formula  space group  theory  result
Ca2Si9B36C  Cm  r²SCAN  elastic tensor component C44 132 GPa; elastic tensor component C55 137 GPa; elastic tensor component C66 87.6 GPa; elastic tensor component C15 -1.2 GPa; elastic tensor component C25 10.2 GPa; elastic tensor component C35 13.3 GPa
K4Na2Pd(HIO6)2·8H2O  P-1  r²SCAN  theoretical smallest direct band-gap energy Eg,dir 2.52 eV; theoretical E_gap with SO coupling 2.43 eV
Sn2SrBa2O7  I4/mmm  r²SCAN  bulk modulus 127 GPa
Rb2PbP4O12  I-4  r²SCAN  n(Rb 4p) per atom summed over filled states 6.0; occupied Rb 4p band center relative to the valence band maximum -8.45 eV; n(Pb 6s) per atom summed over filled states 1.9; occupied Pb 6s band center relative to the valence band maximum -4.52 eV; n(Pb 6p) per atom summed over filled states 0.8; occupied Pb 6p band center relative to the valence band maximum -4.01 eV
La4YSb5  I4/m  r²SCAN+rVV10  Vzz at the La nucleus 1.32 ×10²¹ V/m²; lanthanum electric field gradient (EFG) asymmetry parameter 0.04; abs(CQ) for La 6.59 MHz; highest-frequency La NQR line 1.41 MHz; Vzz at the Y nucleus 2.19 ×10²¹ V/m²; yttrium electric field gradient (EFG) asymmetry parameter 0.00
InPt3Sb2  Cmcm  r²SCAN  platinum 5d density of states at the Fermi energy per eV per platinum atom 0.26; indium 5s density of states at the Fermi energy per eV per indium atom 0.067; indium 5p density of states at the Fermi energy per eV per indium atom 0.29; antimony 5s density of states at the Fermi energy per eV per antimony atom 0.081; antimony 5p density of states at the Fermi energy per eV per antimony atom 0.38
Pd2Ca3Sb4  C2/m  r²SCAN+rVV10  interband ε2 at 3 eV 11; interband ε2 at 5 eV 7.7
AuAgMg  Imm2  r²SCAN  interband ε2 at 0.5 eV 18; interband ε2 at 0.75 eV 21; interband ε2 at 1 eV 27; interband ε2 at 1.25 eV 33; interband ε2 at 1.5 eV 12; interband ε2 at 2 eV 3.7